Simulation summary

We ran MACE-MPA-0 (machine-learned potential) on a neutral Cd vacancy defect (site 3 of 3) in Cd₃Zn₄Te₇ (space group R3m, no. 160) (42-atom cell, from the pure elements) and found that its E_form is 1.7 eV.
When a neutral Nb-on-Mn antisite (next to 8 Ti) in Ti2NbMn3 (space group P4/mmm) (24-atom cell, from the pure elements) is calculated with SevenNet-l3i5 (machine-learned potential), the E_form is 1.4 eV.
When a neutral native S interstitial in Cd₂Zn₄S₃Se₃ (space group P3m1, no. 156) (48-atom cell, from the pure elements) is calculated with r2SCAN+D4, the E_form is 1.5 eV.
When a neutral La antisite on the Tl site (site 1 of 2) in LaScTl₂Se₄ (space group P2/m, no. 10) (32-atom cell, from the pure elements) is calculated with DFT-PBEsol, the E_form is -1.3 eV.
When the neutral O interstitial in Cd₃Zn₄Se₇ (space group R3, no. 146) (28-atom cell, from the pure elements) is calculated with mBEEF (remark: doubtful: it includes the strain energy of another functional's geometry), the E_form is -0.2 eV.
We ran DFT-HSE06 on a neutral Bi-on-Fe antisite in FeBiO4 (space group I41md) (36-atom cell, from the pure elements) (remark: doubtful: it includes the strain energy of another functional's geometry) and found that its E_form is 5.5 eV.
We ran OFR2 on a neutral Rh antisite on the Ti site (next to 8 Ti) in Ti₅Rh₃ (space group Im-3m, no. 229) (32-atom cell, Rh-rich) (remark: doubtful: it includes the strain energy of another functional's geometry) and found that its E_form is -2.3 eV.
We ran DFT-PBEsol on a neutral La vacancy defect in LaIrRhSnP (space group P4/nmm, no. 129) (30-atom cell, from the pure elements) and found that its E_form is 4.7 eV.
We ran DFT-PBEsol on a neutral N vacancy defect (site 4 of 4) in V₂W₃CN₄ (space group P3m1, no. 156) (40-atom cell, from the pure elements) and found that its E_form is 2.0 eV.
We ran DFT (LDA) on a neutral Sr-on-Ba antisite (site 1 of 2) in Ba2SrPbSe4 (space group P2/m) (32-atom cell, from the pure elements) (remark: doubtful: it includes the strain energy of another functional's geometry) and found that its E_form is 0.2 eV.
When a neutral K vacancy defect in KNaHgTe₂ (space group I-4m2, no. 119) (25-atom cell, from the pure elements) is calculated with DFT-PBEsol, the E_form is 2.7 eV.
We ran DFT-r2SCAN on a neutral Pb antisite on the Sr site in Sr₄PbO₅ (space group I4, no. 79) (30-atom cell, from the pure elements) and found that its E_form is 3.8 eV.
When a neutral Al-on-Cu antisite in Cu2Al5 (space group R-3m) (49-atom cell, Al-rich) is calculated with r2SCAN+rVV10 (remark: doubtful), the E_form is 0.1 eV.
We ran WC on a neutral Ag vacancy defect in Rh₂AgZn₃ (space group Cmmm, no. 65) (24-atom cell, from the pure elements) (remark: doubtful: it includes the strain energy of another functional's geometry) and found that its E_form is 0.8 eV.
We ran MACE-MPA-0 (machine-learned potential) on a neutral Ga vacancy defect in SrAuZnGa₂ (space group I-4m2, no. 119) (25-atom cell, from the pure elements) and found that its E_form is 1.0 eV.
We ran N12 on a neutral Cs vacancy defect in Cs₂UO₂Cl₄ (cesium uranyl tetrachloride) (space group C2/m, no. 12) (36-atom cell, from the pure elements) (remark: doubtful: it includes the strain energy of another functional's geometry) and found that its E_form is 5.2 eV.
When a neutral Ge vacancy defect (8-fold site) in Zr₅Ge₄ (space group P6₃/mcm, no. 193) (36-atom cell, Zr-rich) is calculated with PET-OMat-S (machine-learned potential), the E_form is -0.9 eV.
When a neutral native Au interstitial in RbAuS₂O₈ (space group P-1, no. 2) (36-atom cell, from the pure elements) is calculated with r2SCAN+D4, the E_form is 2.1 eV.
We ran WC on a neutral native Al interstitial in Ga₇AlAs₇Sb (space group R3m, no. 160) (48-atom cell, from the pure elements) (remark: doubtful: it includes the strain energy of another functional's geometry) and found that its E_form is 2.0 eV.
We ran DFT-r2SCAN on a neutral native Mg interstitial in BaMg₄In₈ (space group C2/m, no. 12) (26-atom cell, from the pure elements) (remark: doubtful) and found that its E_form is 0.9 eV.
When a neutral Co vacancy defect in CoPtNi₃Al₃ (space group P4mm, no. 99) (32-atom cell, from the pure elements) is calculated with DFT-r2SCAN, the E_form is 1.2 eV.
When a neutral Ti antisite on the In site in TiRuRhIn (space group F-43m, no. 216) (32-atom cell, from the pure elements) is calculated with SevenNet-l3i5 (machine-learned potential), the E_form is -1.4 eV.
When a neutral Pd vacancy defect in Pd₂AuSi₄ (space group R-3m, no. 166) (28-atom cell, from the pure elements) is calculated with DFT-PBEsol, the E_form is 1.8 eV.
When a neutral Zn vacancy defect (site 1 of 2) in MgCdZn₆Se₈ (space group P-4m2, no. 115) (32-atom cell, from the pure elements) is calculated with vdW-DF2 (remark: doubtful: it includes the strain energy of another functional's geometry), the E_form is 2.9 eV.